First-principles data

FrAuO2 [Cmcm, #63] by DFT-r2SCAN -> crystallographic density Dx 7.23 g/cc, signed distance to the hull of all other phases (positive above) -126 meV atom⁻¹
TaMn6Ir6 [Cmmm, #65] by DFT-r2SCAN -> crystallographic density Dx 14.88 g/cc, signed distance to the hull of all other phases (positive above) 29 meV atom⁻¹, Fermi-level density of states 0.50 per eV per atom